* Ca2MgPd2 (space group Immm, orthorhombic), (100)-oriented surface, 10.8 Å thick layer: r2SCAN+rVV10 work function φ 3.22 eV
* Sn5Ge3Si4 (space group P3m1), Al substituting for Ge (next to 3 Ge and 1 Sn), 1 in 9: r2SCAN computed energy of the lowest unoccupied state relative to the highest occupied state 0.000 eV
* Pd2Si (space group P31m), Al substituting for Pd (4-fold site), 1 in 18: r2SCAN length of lattice vector a 6.584 Å, c-axis length 3.423 Å, average nearest-neighbor distance at the 4-coordinate dopant site 2.602 Å, lattice volume change on a per-atom basis 0.696 %
* stannite copper cadmium tin selenide, point defect Pd_Cu, substitution level 1/8: HSE06 (remark: doubtful) cell spin magnetic moment 1 Bohr magnetons, maximum spin magnetic moment on a single atom 0.430 Bohr magnetons
* Ta3Mo3C4 (space group P4mm, tetragonal), (110)-oriented surface, 8.8 Å thick layer: r2SCAN mean nearest-neighbour (NN) spacing 2.091 Å, film thickness (nucleus to nucleus) 6.881 Å, shortest interatomic contact 1.987 Å
* Ga2AlN2P (space group Imm2, orthorhombic), (100)-oriented surface, 6.8 Å thick layer: HISS (remark: doubtful: it includes the strain energy of another functional's geometry) surface energy σ 1.07 J/m²
* NbW6Mo (space group Cmmm, orthorhombic), point defect Ta_Nb, substitution level 1/4: vdW-DF2 (remark: doubtful: it includes the strain energy of another functional's geometry) substitution energy -0.06 eV
* Pd2B (space group Pnnm, orthorhombic): r2SCAN formation energy from the elements -0.28 eV per atom
* B4PAs2Sb (space group Pmm2), Si substituting for P, 1 in 8: r2SCAN+D3(BJ) substitution energy 1.01 eV
* CaMg2P2O8 (space group P-3, trigonal), (10-11)-oriented surface, 7.7 Å thick layer: HSE06 mean nearest-neighbour (NN) spacing 1.653 Å, film thickness (nucleus to nucleus) 6.312 Å, shortest interatomic contact 1.509 Å
* Pt2SSe3 (space group P2_1/m, monoclinic), nanosheet, 2-layer: r2SCAN+D3(BJ) computed E_gap 0.77 eV
* Ir2Ni (space group I4/mmm, tetragonal): r2SCAN density of states within about 0.2 eV of the Fermi energy 1.092 states/eV per atom, average band velocity magnitude at EF 4.604 10⁵ m/s
* Y2Ge5 (space group Pmmn, orthorhombic): r2SCAN+rVV10 (remark: doubtful: it includes the strain energy of another functional's geometry) formation energy from the elements -0.59 eV per atom
* Sc2GaSn3 (space group I4_1/amd, tetragonal), (001)-oriented surface, 22.6 Å thick layer: PBEsol surface energy σ 1.01 J/m²
* Mg3Ag2Ga9 (space group C2/m, monoclinic): HSE06 density of states within about 0.4 eV of the Fermi energy 0.246 states/eV per atom
* Rh6NiAl5 (space group Cmmm): LDA density of states within about 0.4 eV of the Fermi energy 0.596 states/eV per atom, spin polarisation near the Fermi level -22.96 %, maximum spin magnetic moment on a single atom 0.449 Bohr magnetons
* RbK2H2F (space group I4/mmm, tetragonal), (110)-oriented surface, 5.6 Å thick layer: PBEsol ionization energy 3.55 eV
* Ba2PdPH (space group P2_1/m, monoclinic), (010)-oriented surface, 8.8 Å thick layer: EV93 electron affinity χ 1.37 eV
* Hg2ZnSeTe2 (space group Cm), (010) surface, 4.4 Å film: PBEsol+D3 (remark: doubtful: it includes the strain energy of another functional's geometry) surface energy σ 0.42 J/m²
* Sr2Pt6BP (space group R-3m, rhombohedral), point defect Vac_Sr^0, 30-atom cell, μi = μi(pure element): PBEsol formation enthalpy 4.06 eV
* Ag2SnTiS4 (space group Pmn2_1, orthorhombic), point defect Li_Sn, substitution level 1/4: PBEsol computed energy of the lowest unoccupied state relative to the highest occupied state 0.000 eV
* TiTa2W8, (001)-oriented film, ca. 14 Å thick, in the ordered crystal's own setting: v2-sregTM density of states within about 0.2 eV of the Fermi energy 0.756 states/eV per atom
* Ba3SbO6 (space group R-3, rhombohedral), point defect Vac_O^0, supercell of 30 atoms: v2-sregTM density of states within about 0.4 eV of the Fermi energy 0.578 states/eV per atom
* Zn7S4Se3 (space group R3), Br substituting for Se, 1 in 6: HSE06 (remark: doubtful: it includes the strain energy of another functional's geometry) substitution energy 2.12 eV